Calculated properties

| formula | case | functional | remark | lower limit of log10 of the uptake rate on TiSi2(001) over that on SiO2 (250 °C) | lower limit of log10 of the uptake rate on TiSi2(001) over that on SiO2 (350 °C) | upper limit of log10 of the uptake rate on TiSi2(001) over that on SiO2 (250 °C) | upper limit of log10 of the uptake rate on TiSi2(001) over that on SiO2 (350 °C) |
|---|---|---|---|---|---|---|---|
| bare C54-TiSi2(001) versus amorphous SiO2 with 4.1 OH per nm² | initial uptake of tricarbonyl(trimethylenemethane)ruthenium after the inhibitor pyridine (100 Pa; a layer with a one-molecule gap in each cell wherever it stays), precursor at 10 Pa | transition-state theory on optB88-vdW//r2SCAN+rVV10 (no better than guessing on published processes) | r2SCAN+rVV10 missed its lab check on sticking probabilities; first steps on ideal surfaces, not a film's selectivity; one patch of a glass that a learned potential made; the limits are for a further step that takes 1 s or no time; the reference surface relaxed to a lower form; the slab has a lower form; this approach missed its lab check on selectivity; uptake on TiSi2(001) is rough | -12.3 | -10.4 | -10.0 | -6.5 |